First-principles data

At the rVV10 level, H2InI5 (P1) shows a hole effective mass (harmonic mean over directions) of 0.664 m_e, a Hill shear modulus of 5.63 GPa, a Young's modulus (Voigt–Reuss–Hill average) of 14.22 GPa and a Poisson's ratio from the Hill-averaged bulk and shear moduli of 0.262.
According to HSEsol, Hf<sub>4</sub>PtS<sub>6</sub>Se<sub>4</sub> (P3m1) has a theoretical E<sub>g</sub> (direct) of 1.762 eV.